DFT results

| crystal | symmetry | case | functional | remark | result |
|---|---|---|---|---|---|
| RbCu2Br3 | Cmcm | I substituting for Br (4-fold site), 1 in 12 | HSE06 hybrid DFT | - | calculated largest energy gap near the Fermi level 3.263 eV; calculated electronic gap between occupied and empty levels 3.263 eV |
| ZrSnPtS6 | Cm | neutral Sn vacancy, 36-atom cell, from the pure elements | HSE06 hybrid DFT | doubtful: it includes the strain energy of another functional's geometry | defect formation energy 3.9 eV |